Calculated properties

## O vacancy near the interface of SiO2 on Si3N4 (model 2), site in the amorphous SiO2 film, 5.4 Å off interface 1, CN = 2 (Si)
TASK results
remark: one site in one model; shallow levels aren't counted
Fermi-level-independent charge state in the band gap of amorphous Si3N4: 0.00 e